Calculated properties

compound & system & theory & remark & thermochemical threshold energy at 0 K [eV] \\
\hline
the gas-phase dissociative electron attachment e⁻ + TaFCl2 → TaCl2⁻ + F & - & PBE0-D3(BJ)//ωB97X-D3(BJ) & not checked against measurements; a ground state's spin is unsure & 4.90 \\
process PF3(g) + e⁻ → PF2(g) + F⁺(g) + 2e⁻ & - & CCSD(T)//ωB97X-D3(BJ) & not checked against measurements & 22.97 \\
dissociative ionization of gaseous Ru(CO)3(PF3) to Ru(CO)2(PF3)⁺ + CO + 2e⁻ by electron impact & - & ωB97M-V//ωB97X-D3(BJ) & not checked against measurements; far from the other functionals & 8.80 \\
loss of O⁻ from IrOBr2 on gas-phase electron attachment to leave neutral IrBr2 & - & PBE0-D3(BJ)//ωB97X-D3(BJ) & not checked against measurements & 2.91 \\
the gas-phase dissociative ionization e⁻ + VMe3 → VMe2 + CH3⁺ + 2 e⁻ & - & CCSD(T)//ωB97X-D3(BJ) & not checked against measurements & 12.15 \\
gas-phase dissociative electron attachment e⁻ + BCl(OtBu) → B(OtBu) + Cl⁻ & - & ωB97M-V//ωB97X-D3(BJ) & not checked against measurements & -0.58 \\
gas-phase dissociative ionization e⁻ + SiMe3(OtBu) → SiMe3⁺ + OtBu + 2 e⁻ & - & r2SCAN-D4//ωB97X-D3(BJ) & not checked against measurements & 11.02 \\
gas-phase dissociative electron attachment e⁻ + CrO2Me2 → CrO2Me + CH3⁻ & - & r2SCAN-D4//ωB97X-D3(BJ) & not checked against measurements; the double hybrid and the other functionals disagree & 2.56 \\
the gas-phase dissociative ionization e⁻ + SiMe(OH) → SiMe + OH⁺ + 2 e⁻ & - & PBE0-D3(BJ)//ωB97X-D3(BJ) & not checked against measurements & 18.01 \\
the gas-phase dissociative electron attachment e⁻ + CoF2 → CoF⁻ + F & - & PBE0-D3(BJ)//ωB97X-D3(BJ) & not checked against measurements & 3.81 \\
the gas-phase dissociative ionization e⁻ + CoMe → Co + CH3⁺ + 2 e⁻ & - & r2SCAN-D4//ωB97X-D3(BJ) & not checked against measurements; the double hybrid and the other functionals disagree & 12.51 \\
the gas-phase dissociative ionization e⁻ + CHF2CF2CH2F → CHF2CF2CH2 + F⁺ + 2 e⁻ & parent molecule: 1,1,2,2,3-pentafluoropropane & ωB97M-V//ωB97X-D3(BJ) & - & 22.13 \\